{"formula": "ZnBe2Se3", "sg": "I-4m2", "case": "temperature: 300, grain: 20", "xc": "Boltzmann equation in PET-MAD, on a structure that the potential relaxed and DFT didn't", "wave-like tunneling fraction of κL at 300 K from the Boltzmann transport equation with a machine learning potential [%]": 0.23, "4-phonon scattering normalised by total scattering for heat-transporting modes at 300 K (phonon Boltzmann equation, MLFF) [%]": 6.6, "Λ50 at 300 K (phonon BTE, MLIP) [nm]": 171.5, "lattice thermal conductivity along the a axis at 300 K from the Boltzmann transport equation with a machine learning interatomic potential [W m⁻¹ K⁻¹]": 31.11, "lattice thermal conductivity κb at 300 K from BTE calculations with an ML potential [W m⁻¹ K⁻¹]": 31.11, "κph ∥ c (300 K, BTE, ML potential) [W m⁻¹ K⁻¹]": 17.57}
{"formula": "K7Ba5Cu7O12", "sg": "Cm", "case": "temperature: 300", "xc": "Boltzmann equation in PET-MAD, on a structure that the potential relaxed and DFT didn't", "wave-like tunneling fraction of κL at 300 K from the Boltzmann transport equation with a machine learning potential [%]": 18.95, "4-phonon scattering normalised by total scattering for heat-transporting modes at 300 K (phonon Boltzmann equation, MLFF) [%]": 6.7, "Λ50 at 300 K (phonon BTE, MLIP) [nm]": 40.0, "lattice thermal conductivity along the a axis at 300 K from the Boltzmann transport equation with a machine learning interatomic potential [W m⁻¹ K⁻¹]": 1.65, "lattice thermal conductivity κb at 300 K from BTE calculations with an ML potential [W m⁻¹ K⁻¹]": 1.67, "κph ∥ c (300 K, BTE, ML potential) [W m⁻¹ K⁻¹]": 1.39}
{"formula": "BeInAsTe", "sg": "Pmm2", "case": "temperature: 300", "xc": "Boltzmann equation in PET-MAD, on a structure that the potential relaxed and DFT didn't", "wave-like tunneling fraction of κL at 300 K from the Boltzmann transport equation with a machine learning potential [%]": 0.44, "4-phonon scattering normalised by total scattering for heat-transporting modes at 300 K (phonon Boltzmann equation, MLFF) [%]": 9.2, "Λ50 at 300 K (phonon BTE, MLIP) [nm]": 177.7, "lattice thermal conductivity along the a axis at 300 K from the Boltzmann transport equation with a machine learning interatomic potential [W m⁻¹ K⁻¹]": 17.05, "lattice thermal conductivity κb at 300 K from BTE calculations with an ML potential [W m⁻¹ K⁻¹]": 10.97, "κph ∥ c (300 K, BTE, ML potential) [W m⁻¹ K⁻¹]": 11.80}
{"formula": "BaBe2PdTe4", "sg": "#47", "case": "temperature: 300", "xc": "Boltzmann equation in PET-MAD, on a structure that the potential relaxed and DFT didn't", "wave-like tunneling fraction of κL at 300 K from the Boltzmann transport equation with a machine learning potential [%]": 1.46, "4-phonon scattering normalised by total scattering for heat-transporting modes at 300 K (phonon Boltzmann equation, MLFF) [%]": 8.5, "Λ50 at 300 K (phonon BTE, MLIP) [nm]": 29.7, "lattice thermal conductivity along the a axis at 300 K from the Boltzmann transport equation with a machine learning interatomic potential [W m⁻¹ K⁻¹]": 8.97, "lattice thermal conductivity κb at 300 K from BTE calculations with an ML potential [W m⁻¹ K⁻¹]": 6.03, "κph ∥ c (300 K, BTE, ML potential) [W m⁻¹ K⁻¹]": 2.78}